{"compound": "Pd4AuIn", "space_group": "C2/m, No. 12", "method": "DFT (PBEsol)", "density of states within about 0.2 eV of the Fermi level [states/eV per atom]": 0.484, "shear modulus (Hill average) [GPa]": 51.65, "Young's modulus (Hill average) [GPa]": 141.3, "Poisson's ratio (Hill average)": 0.368, "longitudinal speed of sound in a polycrystal [km/s]": 4.359, "transverse speed of sound in a polycrystal [km/s]": 1.990}
{"compound": "Sn5SSe3Te", "space_group": "R3m", "system": "at 3 GPa", "method": "DFT (r2SCAN)", "volume [Å³ per atom]": 26}